Simulation summary

We ran PBEsol ΔSCF on r²SCAN+rVV10 geometries on a surface Hf atom (bonded to 3 O, 4 F and H; 2.2 Å below the adsorbate-free surface's top heavy atom) beside intact adsorbed SiH3(NiPr2) on surface-fluorinated (-111)-oriented monoclinic HfO₂ (fluorine areal density 18.3 nm⁻²) (adsorbate coverage of 0.76 per nm²) (remark: its lab check passed, but had no case like this; the surface is metastable, as it has a lower form; its calibration, in a metal, may not carry over; a bond of the surface opens; less sure, as electrons probably drifted into a level that the hole pulls down; less sure for a transition metal in a compound) and found that its core-level Hf 4f7/2 binding energy (from the vacuum level of the adsorbate-free surface, calibrated to one measured line) is 23.93 eV.